Simulation summary

crystal	space group	functional	lattice parameter a [angstrom]	c-axis lattice parameter [angstrom]	crystal density [g/cm³]	average distance from each atom to its closest neighbor [angstrom]
SnSi<sub>4</sub>C<sub>5</sub>	P3m1	PBE	3.192	13.15	4.165	1.911